At the r2SCAN+rVV10 level, the reaction Hf(OiPr)4 → Hf(OiPr)3* + OiPr* (Hf(OiPr)4 = tetraisopropoxohafnium) at a full inhibitor layer of butanethiol (bound by BuSH → C4H9S* + ½ H2; 5.7 per nm²) on bare ruthenium(0001) (surface cell area 1.57 nm²) (remark: not checked against measurements; a surface atom is drawn up, over an unknown barrier; from a constrained structure, not a true saddle; its electronic state is in doubt) shows an energy of the transition state with respect to the separated reactants of 7.29 eV, a reaction barrier from the adsorbed state of 8.14 eV and an ETS(inhibited) − ETS(uninhibited), each at its best site of 10.20 eV.
At the r2SCAN+rVV10 level, the reaction RuO4 → RuO3* + O* at a full inhibitor layer of acetylacetone (enol) (bound by Hacac → C5H7O2* + ½ H2; 3.4 per nm²) on pristine TiN(100) (surface cell area 1.78 nm²) (remark: not checked against measurements; from a constrained structure, not a true saddle; the top may be a constrained point on the way into the layer) shows an energy of the transition state with respect to the separated reactants of -0.87 eV and an ETS(inhibited) − ETS(uninhibited), each at its best site of 6.11 eV.
According to rev-vdW-DF2 on r2SCAN+rVV10 geometries, the reaction Na-O + H2O → Na-OH + H-O of one molecule with one Na-O bond in amorphous Na2Si2O5 (at one 2.23 Å bond picked as typical, with the attacked Na bonded to 5 O, and the leaving O to 1 Si and 3 Na at angles of 97°, 97° and 134° to the bond) (remark: barely checked against measurements; a learned potential made the glass; other bonds change too; probably about 0.2 eV too low, to judge by coupled cluster on molecules; the search is unsure in glasses with a metal; the attacked bond doesn't fully break) has an energy of the transition state with respect to the separated reactants (free molecule and glass) of 0.82 eV.
According to HSE06-D3(BJ)//r2SCAN+rVV10, the reaction [C4H9S]* + HfCl4 → Cl* + [C4H9S]HfCl3 at a full inhibitor layer of butanethiol (bound by BuSH + OH* → C4H9S* + H2O; 3.3 per nm²) on amorphous HfO₂ film surface with an areal OH density of 6.7/nm² (surface cell area 1.19 nm²) (remark: not checked against measurements; from a constrained structure, not a true saddle; one patch of a glass that a learned potential made; the products lie above the transition state) has an energy of the transition state with respect to the separated reactants of -0.54 eV.
At the rev-vdW-DF2//r2SCAN+rVV10 level, the reaction O-H* + Hf(NMe2)4 → O-Hf(NMe2)3* + HNMe2 (Hf(NMe2)4 = tetrakis(dimethylamido)hafnium) at a full inhibitor layer of 3-hexyne (bound by hexyne + H* → C6H11*; 2.8 per nm²) on Cu₂O(100) with 5.6 bridging OH/nm² (model of native copper oxide) (surface cell area 1.43 nm²) (remark: not checked against measurements) shows an energy of the transition state with respect to the separated reactants of 1.60 eV, a reaction barrier from the adsorbed state of 2.09 eV, a reaction energy with the products still adsorbed, referenced to the separated reactants of 1.63 eV and a reaction energy including product desorption, relative to the separated reactants of 0.81 eV.
At the PBE0-D3(BJ) on r2SCAN+rVV10 geometries level, the reaction P-O + NH3 → P-NH2 + H-O of one molecule with one P-O bond in phosphosilicate glass (PSG) with P:Si = 1:8 (Si₃₂P₄O₇₄ model) (one typical scissile bond of 1.57 Å, first coordination shell of the attacked P: 4 O, of the leaving O: 1 P and 1 Si subtending 134°) (remark: barely checked against measurements; the glass is a bond-switching model; probably about 0.2 eV too low, to judge by coupled cluster on molecules; the highest of 2 saddles; the H passes by way of another atom; a higher saddle may lie on the way) shows an energy of the transition state with respect to the separated reactants (free molecule and glass) of 1.45 eV and an ETS − E(lowest state of the molecule beside the bond) of 1.86 eV.
According to optB88-vdW//r2SCAN+rVV10, the reaction Ru(tmm)(CO)3 → Ru(tmm)(CO)2* + CO (Ru(tmm)(CO)3 = tricarbonyl(trimethylenemethane)ruthenium) at a full inhibitor layer of acetic acid (bound by AcOH + OH* → C2H3O2* + H2O; 3.4 per nm²), less one molecule per cell, on amorphous SiO₂ film surface with an areal OH density of 4.1/nm² (surface cell area 1.45 nm²) (remark: not checked against measurements; one patch of a glass that a learned potential made; the slab has a lower form) has an energy of the transition state with respect to the separated reactants of 0.91 eV, a reaction barrier from the adsorbed state of 1.70 eV, an ETS(inhibited) − ETS(uninhibited), each at its best site of 0.21 eV, a reaction energy with the products still adsorbed, referenced to the separated reactants of 0.72 eV and a reaction energy including product desorption, relative to the separated reactants of 1.08 eV.
According to r2SCAN+rVV10, the reaction Ru(tmm)(CO)3 → Ru(tmm)(CO)2* + CO* (Ru(tmm)(CO)3 = tricarbonyl(trimethylenemethane)ruthenium) at a full inhibitor layer of aniline (bound by aniline → C6H6N* + H*; 2.7 per nm²) on unpassivated (010)-oriented NiSi (Pnma axes, with b the smallest lattice constant) (surface cell area 1.13 nm²) (remark: not checked against measurements; from a constrained structure, not a true saddle; the slab has a lower form) has an energy of the transition state with respect to the separated reactants of 0.32 eV, a reaction barrier from the adsorbed state of 1.13 eV and an ETS(inhibited) − ETS(uninhibited), each at its best site of 1.80 eV.
According to r2SCAN+rVV10, the reaction Mo(C6H6)2 → Mo(C6H6)* + C6H6 on amorphous WO₃ with an OH density of 4.1 nm⁻², as a model of native W oxide (surface cell area 1.46 nm²) (remark: this method missed its lab check on barriers; a lower path may exist; a structure isn't fully relaxed; from a constrained structure, not a true saddle; may be too low, as electrons probably enter the slab's coarsely sampled conduction band; one patch of a glass that a learned potential made) has an energy of the transition state with respect to the separated reactants of -0.28 eV.
According to r2SCAN on r2SCAN+rVV10 geometries, the reaction Si-O + H2O → Si-OH + H-O of one molecule with one Si-O bond in vitreous Si₄O₅N₂ (lowest obtained in a survey of bonds of the same type) (remark: barely checked against measurements; a learned potential made the glass; probably about 0.2 eV too low, to judge by coupled cluster on molecules) has an energy of the transition state with respect to the separated reactants (free molecule and glass) of 0.17 eV.
According to r2SCAN+rVV10, the reaction Si-O + HF → Si-F + H-O of one molecule with one Si-O bond in Si₃₀B₈O₇₂ model of borosilicate glass with four B for every 15 Si (site selected as typical, Si–O distance 1.63 Å, first shell of 4 O for the attacked Si and 2 Si for the leaving O, Si–O–Si = 124°) (remark: barely checked against measurements; the glass is a bond-switching model; probably about 0.2 eV too low, to judge by coupled cluster on molecules; the highest of 2 saddles) has an energy of the transition state with respect to the separated reactants (free molecule and glass) of 0.93 eV and an ETS − E(lowest state of the molecule beside the bond) of 1.36 eV.
At the rev-vdW-DF2//r2SCAN+rVV10 level, the reaction [C2H5S]* + Ru(tmm)(CO)3 → [C2H5S]Ru(tmm)(CO)2* + CO (Ru(tmm)(CO)3 = tricarbonyl(trimethylenemethane)ruthenium) at a full inhibitor layer of ethanethiol (bound by EtSH → C2H5S* + ½ H2; 6.1 per nm²), less one molecule per cell, on bare copper(111) (surface cell area 1.48 nm²) (remark: not checked against measurements; from a constrained structure, not a true saddle) shows an energy of the transition state with respect to the separated reactants of 1.72 eV and a reaction barrier from the adsorbed state of 2.16 eV.
At the ωB97M-V//r2SCAN+rVV10 level, the reaction N-H* + HfCl4 → N-HfCl3* + HCl at a full inhibitor layer of butanal (bound by butanal → C4H8O*; 0.9 per nm²) on non-crystalline Si₃N₄ with 4.3 surface NH₂ and 4.3 surface NH per square nanometer (surface cell area 1.16 nm²) (remark: not checked against measurements; from a constrained structure, not a true saddle; its edge-sharing tetrahedra may be unusually reactive; one patch of a glass that a learned potential made; the slab has a lower form) shows an energy of the transition state with respect to the separated reactants of -1.25 eV, a reaction barrier from the adsorbed state of 0.80 eV and an ETS(inhibited) − ETS(uninhibited), each at its best site of 0.07 eV.
According to optB88-vdW//r2SCAN+rVV10, the reaction O-H* + HfCl4 → O-HfCl3* + HCl on amorphous Al2O3 with 7.2 OH per nm² (1.11 nm² cell) (remark: r2SCAN+rVV10 missed its lab check on barriers; one patch of a glass that a learned potential made; other bonds change too; the saddle may be that of another motion; the slab has a lower form) has an energy of the transition state with respect to the separated reactants of -1.52 eV.
At the r2SCAN+rVV10 level, the reaction NH3(g) → NH2* + H* (dissociative adsorption; NH2 goes to the Ga atom and H to the N atom) at two bonded surface atoms (bare Ga and bare N) on clean Al0.5Ga0.5N(10-10) (1.27 nm² cell) (remark: this method missed its lab check on barriers; one random arrangement of the alloy) shows an ETS − E(separated reactants) of -0.82 eV and a reverse activation energy of 1.26 eV.
At the PBE0-D3(BJ) on r2SCAN+rVV10 geometries level, the reaction Si-N + NH3 → Si-NH2 + H-N of one molecule with one Si-N bond in Si₄₄N₆₂H₂₆ supercell representing amorphous SiN:H with 20 at% H (at a typical 1.75 Å bond making Si–N–Si angles of 116° and 125°, target Si bonded to 4 N, leaving N to 3 Si) (remark: barely checked against measurements; the glass is a bond-switching model; probably about 0.2 eV too low, to judge by coupled cluster on molecules; the attacked bond doesn't fully break) shows an energy of the transition state with respect to the separated reactants (free molecule and glass) of 2.75 eV and an ETS − E(lowest state of the molecule beside the bond) of 3.06 eV.
At the rev-vdW-DF2//r2SCAN+rVV10 level, the reaction Ru(tmm)(CO)3 → Ru(tmm)(CO)2* + CO* (Ru(tmm)(CO)3 = tricarbonyl(trimethylenemethane)ruthenium) at a full inhibitor layer of acetylacetone (enol) (bound by Hacac → C5H7O2* + ½ H2; 2.7 per nm²), less one molecule per cell, on bare cobalt(0001) (surface cell area 1.47 nm²) (remark: not checked against measurements; a higher saddle may lie on the way; from a constrained structure, not a true saddle) shows an energy of the transition state with respect to the separated reactants of -1.53 eV, a reaction barrier from the adsorbed state of 0.56 eV and an ETS(inhibited) − ETS(uninhibited), each at its best site of 0.88 eV.
According to rev-vdW-DF2//r2SCAN+rVV10, the reaction HfCl4 → HfCl3* + Cl* at a full inhibitor layer of hexafluoroacetylacetone (enol) (bound by Hhfac → C5HO2F6* + ½ H2; 2.0 per nm²) on bare tungsten(110) (surface cell area 1.48 nm²) (remark: not checked against measurements; an unconfirmed saddle) has an energy of the transition state with respect to the separated reactants of -1.15 eV and an ETS(inhibited) − ETS(uninhibited), each at its best site of 1.47 eV.
At the r2SCAN+rVV10 level, the reaction Hf(NMe2)4 → C8H23HfN4* + H* (by C-H scission; Hf(NMe2)4 = tetrakis(dimethylamido)hafnium) at a full inhibitor layer of 3-hexyne (bound by hexyne → C6H9* + H*; 2.6 per nm²), less one molecule per cell, on clean (001) surface of C54-type TiSi₂ (surface cell area 1.57 nm²) (remark: not checked against measurements; from a constrained structure, not a true saddle; the slab has a lower form) shows an energy of the transition state with respect to the separated reactants of -0.59 eV, a reaction barrier from the adsorbed state of 1.35 eV and an ETS(inhibited) − ETS(uninhibited), each at its best site of 1.87 eV.
At the r2SCAN+rVV10 level, the reaction Si-O + NH3 → Si-NH2 + H-O of one molecule with one Si-O bond in vitreous Al₂SiO₅ (one typical scissile bond of 1.57 Å, first coordination shell of the attacked Si: 4 O, of the leaving O: 1 Si and 1 Al subtending 162°) (remark: barely checked against measurements; a learned potential made the glass; other bonds change too; probably about 0.2 eV too low, to judge by coupled cluster on molecules; the search is unsure in glasses with a metal; the attacked bond doesn't fully break) shows an energy of the transition state with respect to the separated reactants (free molecule and glass) of 2.01 eV.
At the optB88-vdW//r2SCAN+rVV10 level, the reaction [C6H5N]H* + GaMe3 → [C6H5N]GaMe2* + CH4 (GaMe3 = trimethylgallium) at a full inhibitor layer of aniline (bound by aniline → C6H6N* + ½ H2; 2.6 per nm²) on bare molybdenum(110) (surface cell area 1.54 nm²) (remark: not checked against measurements) shows an energy of the transition state with respect to the separated reactants of 0.84 eV, a reaction barrier from the adsorbed state of 1.60 eV, a reaction energy with the products still adsorbed, referenced to the separated reactants of -0.87 eV and a reaction energy including product desorption, relative to the separated reactants of -0.67 eV.
At the HSE06-D3(BJ)//r2SCAN+rVV10 level, the reaction [C4H9S]* + MoCl5 → Cl* + [C4H9S]MoCl4 at a full inhibitor layer of butanethiol (bound by BuSH + OH* → C4H9S* + H2O; 2.7 per nm²) on amorphous TiO₂ film surface with an areal OH density of 4.1/nm² (surface cell area 1.46 nm²) (remark: not checked against measurements; from a constrained structure, not a true saddle; one patch of a glass that a learned potential made; the products lie above the transition state) shows an energy of the transition state with respect to the separated reactants of -1.66 eV.
At the HSE06-D3(BJ)//r2SCAN+rVV10 level, the reaction O-[C4H12NSi]* + MoCl5 → O-MoCl4* + [C4H12NSi]Cl at a full inhibitor layer of bis(dimethylamino)dimethylsilane (bound by SiMe2(NMe2)2 + H* → SiC4H12N* + C2H7N; 3.1 per nm²), less one molecule per cell, on amorphous Ta₂O₅ film surface with an areal OH density of 4.7/nm² (surface cell area 1.27 nm²) (remark: not checked against measurements; an unconfirmed saddle; one patch of a glass that a learned potential made; other bonds change too; the slab has a lower form) shows an energy of the transition state with respect to the separated reactants of 0.50 eV.
At the r2SCAN on r2SCAN+rVV10 geometries level, the reaction Si-F + H2O → Si-OH + HF of one molecule with one Si-F bond in amorphous fluorinated silicon oxide (SiOF) with 7 at.% fluorine (simulation cell Si₃₆F₈O₆₈) (at one 1.58 Å Si–F bond selected for a low transition-state energy, attacked Si coordinated by 1 F and 3 O, leaving F by 1 Si) (remark: barely checked against measurements; the glass is a bond-switching model; probably about 0.2 eV too low, to judge by coupled cluster on molecules) shows an energy of the transition state with respect to the separated reactants (free molecule and glass) of 0.82 eV and an ETS − E(lowest state of the molecule beside the bond) of 0.39 eV.
According to r2SCAN on r2SCAN+rVV10 geometries, the reaction Si-O + NH3 → Si-NH2 + H-O of one molecule with one Si-O bond in a-SiO_x with x = 1.75 (simulation cell: Si₄₀O₇₀) (site selected as typical, Si–O distance 1.61 Å, first shell of 4 O for the attacked Si and 2 Si for the leaving O, Si–O–Si = 142°) (remark: barely checked against measurements; the glass is a bond-switching model; probably about 0.2 eV too low, to judge by coupled cluster on molecules) has an energy of the transition state with respect to the separated reactants (free molecule and glass) of 1.88 eV.
According to PBE0-D3(BJ) on r2SCAN+rVV10 geometries, the reaction Si-O + HCl → Si-Cl + H-O of one molecule with one Si-O bond in organosilica glass (SiCOH) with Si:CH3 = 3:1 (model composition Si₃₀C₁₀O₅₅H₃₀) (single 1.62 Å bond picked for low TS energy, attacked Si 4-fold coordinated by O, leaving O 2-fold coordinated by Si, bond angle at that O 122°) (remark: barely checked against measurements; the glass is a bond-switching model; probably about 0.2 eV too low, to judge by coupled cluster on molecules) has an energy of the transition state with respect to the separated reactants (free molecule and glass) of 0.78 eV and an ETS − E(lowest state of the molecule beside the bond) of 1.20 eV.
According to PBE0-D3(BJ) on r2SCAN+rVV10 geometries, the reaction Si-C + H2 → Si-H + H-C of one molecule with one Si-C bond in amorphous SiOCN with 11% H (modelled as Si40O40N18C10H14) (lowest found in a search over such bonds) (remark: barely checked against measurements; the glass is a bond-switching model; probably about 0.2 eV too low, to judge by coupled cluster on molecules) has an energy of the transition state with respect to the separated reactants (free molecule and glass) of 1.62 eV.
According to r2SCAN+rVV10, the reaction Si-C + HCl → Si-Cl + H-C of one molecule with one Si-C bond in hydrogenated amorphous silicon carbonitride (SiCN:H) with 39% H (modelled as Si36N22C28H54) (at one 1.85 Å bond picked as typical, with the attacked Si bonded to 1 H, 1 N and 2 C, and the leaving C to 1 H and 3 Si at angles of 106°, 110° and 116° to the bond) (remark: barely checked against measurements; the glass is a bond-switching model; probably about 0.2 eV too low, to judge by coupled cluster on molecules; the highest of 2 saddles) has an energy of the transition state with respect to the separated reactants (free molecule and glass) of 2.05 eV and an ETS − E(lowest state of the molecule beside the bond) of 2.28 eV.
At the rev-vdW-DF2 on r2SCAN+rVV10 geometries level, the reaction P=O + H2O → P(OH)-OH of one molecule with one P=O bond in borophosphosilicate glass with three B and two P to 14 Si (modelled as Si28B6P4O75) (at one 1.46 Å bond picked for a low transition state, with the attacked P bonded to 4 O, and the double bond's O to 1 P) (remark: barely checked against measurements; the glass is a bond-switching model; other bonds change too; probably about 0.2 eV too low, to judge by coupled cluster on molecules; a higher saddle may lie on the way) shows an energy of the transition state with respect to the separated reactants (free molecule and glass) of 0.49 eV and an ETS − E(lowest state of the molecule beside the bond) of 0.48 eV.
At the r2SCAN+rVV10 level, the reaction C6H11* + H2 → C6H12 + H* at a full inhibitor layer of 3-hexyne (bound by hexyne + H* → C6H11*; 3.0 per nm²) on hydroxylated monoclinic ZrO₂ (-111) surface with a bridging OH density of 4.5 nm⁻² (surface cell area 1.33 nm²) (remark: this method missed its lab check on layers' densities and losses; the reference surface relaxed to a lower form) shows an energy of the transition state with respect to the separated reactants of 2.67 eV, a reaction energy with the products still adsorbed, referenced to the separated reactants of -0.48 eV, a reaction energy including product desorption, relative to the separated reactants of 0.15 eV and a desorption energy of the gaseous by-product of 0.63 eV.
According to PBE0-D3(BJ) on r2SCAN+rVV10 geometries, the reaction Si-CH3 + H2O → Si-OH + CH4 of one molecule with one Si-CH3 bond in hydrogenated amorphous silicon carbide (SiC:H) with 42% H (modelled as Si40C44H60) (at one 1.88 Å bond picked as typical, with the attacked Si bonded to 4 C, and the leaving C to 3 H and 1 Si at angles of 106°, 108° and 120° to the bond) (remark: barely checked against measurements; the glass is a bond-switching model; probably about 0.2 eV too low, to judge by coupled cluster on molecules) has an energy of the transition state with respect to the separated reactants (free molecule and glass) of 2.30 eV and an ETS − E(lowest state of the molecule beside the bond) of 2.51 eV.
According to PBE0-D3(BJ) on r2SCAN+rVV10 geometries, the reaction Si-O + NH3 → Si-NH2 + H-O of one molecule with one Si-O bond in OSG (SiCOH) with two methyl groups per three Si atoms (modeled as Si₂₇C₁₈O₄₅H₅₄) (single 1.63 Å bond picked for low TS energy, attacked Si 4-fold coordinated by O, leaving O 2-fold coordinated by Si, bond angle at that O 126°) (remark: barely checked against measurements; the glass is a bond-switching model; probably about 0.2 eV too low, to judge by coupled cluster on molecules) has an energy of the transition state with respect to the separated reactants (free molecule and glass) of 0.98 eV and an ETS − E(lowest state of the molecule beside the bond) of 1.36 eV.